DFT results

formula & space group & case & functional & remark & E_f(q = +2, EF = E_VBM) [eV] & E_f(q = +1, EF = E_VBM) [eV] & E_f(q = 0, EF = E_VBM) [eV] & E_f(q = -1, EF = E_VBM) [eV] & E_f(q = -2, EF = E_VBM) [eV] & E_form (EF at midgap) [eV] \\
\hline
4H-SiC & P6_3mc & point defect Mo_C, at the 2b Wyckoff position, CN = 4 (Si), d_avg = 1.88 Å, growth conditions most favourable for incorporation, Δμ(Mo) = -0.31 eV, Δμ(C) = -0.04 eV, zero = pure element & r2SCAN with HSE06 band edges & not converged with the cell's size; not checked against measurements & 5.52 & 6.82 & 8.62 & 11.64 & 14.98 & 8.38 \\